DFT results

When ScAg2 (I4/mmm, no. 139) is calculated with r²SCAN, the volumetric mass density is 7.78 g/cc, the decomposition energy ΔE_d (compound minus competing phases) is -56 meV atom⁻¹, the atomization energy per atom is 3.54 eV atom⁻¹ and the density of states at the Fermi level is 0.37 per eV per atom.